Computed values

With GGA-PBEsol, we obtain for the (010) surface of SnGeN2 in Ima2 (11.7 Å film) (remark: doubtful: it includes the strain energy of another functional's geometry) an E<sub>surf</sub> of 1.16 J/m².

Calculations on the (100) TiNbO<sub>4</sub> surface in I-4m2, No. 119 (film thickness 7.9 Å) with GGA-PBE yield a magnetic moment per atom of 0.00 μB/atom.

Calculations on the (11-20) Si<sub>2</sub>CGe surface in R3m, No. 160 (film thickness 3.5 Å) with revPBE (remark: doubtful: it includes the strain energy of another functional's geometry) yield an E<sub>surf</sub> of 0.38 J/m².

Calculations on the (11-20) surface of GaAlN2 in P3m1 (4.8 Å film) with GGA-PBE yield an ionisation energy of 5.44 eV.

With GGA-PBE, we obtain for the (110) rock salt TiN surface in Fm-3m, No. 225 (film thickness 9.0 Å) an average nearest-neighbor distance of 2.051 angstrom, a slab thickness between the outermost nuclei of 7.454 angstrom and a minimum interatomic distance of 1.995 angstrom.

With r2SCAN+D3(BJ), we obtain for an ultrathin sheet of SnSSe in P2<sub>1</sub>/m, No. 11 (2 layers thick) a calculated lowest direct band-gap energy E<sub>dir</sub> of 1.366 eV.

With rev-vdW-DF2, we obtain for NiPt3O8 in P-3m1 a calculated electronic band gap of 0.59 eV.

With DFT-LDA, we obtain for C at the N position (C<sub>N</sub>) (next to 4 Nb and 2 Ta) in TaNbN<sub>2</sub> in Pmm2, No. 25 (C doping level: 6.25%) (remark: doubtful) a D(E) averaged from about 0.4 eV below to about 0.4 eV above E<sub>F</sub> of 0.175 states/eV per atom.

Calculations on a neutral O vacancy (next to 2 Zr) in Ba2ZrSnO6 in P4/mmm (30-atom cell, from the pure elements) with GGA-PBEsol yield a formation energy of 6.54 eV.

Calculations on In<sub>2</sub>AgAu<sub>5</sub>O<sub>4</sub> in Pm, No. 6 with GGA-PBE yield a D(E) averaged from about 0.4 eV below to about 0.4 eV above E<sub>F</sub> of 0.181 states/eV per atom.

With PBE+D4, we obtain for an ultrathin sheet of monoclinic GaTe (2 layers thick) (remark: doubtful: the k-mesh, or the interpolation on it, may be too coarse) an ionisation energy of 4.41 eV. When GaTe (C2/m) is measured, the ionisation energy is 4.95 eV.

Calculations on SnBiSbTe4 in R3m with SCAN (remark: doubtful: it includes the strain energy of another functional's geometry) yield an E<sub>f</sub> of -0.15 eV atom⁻¹.